First-principles data

r²SCAN+rVV10 predicts that a Bi (0001)/LaScO₃ (010) (orthorhombic perovskite type) stack (remark: this method failed a lab check: a work of adhesion's change between two substrates) has an interfacial cleavage energy of 0.30 J/m2.
r²SCAN gives IrZr₃Sc₃Te₂ (P6̄2m, #189) a principal component of the electric field gradient at the iridium site of 28.8 ×10²¹ V/m², an Ir quadrupolar asymmetry parameter ηQ of 0.00, a modulus of the iridium nuclear quadrupole coupling e²Qq/h of 567 MHz and a highest Ir NQR frequency of 284 MHz.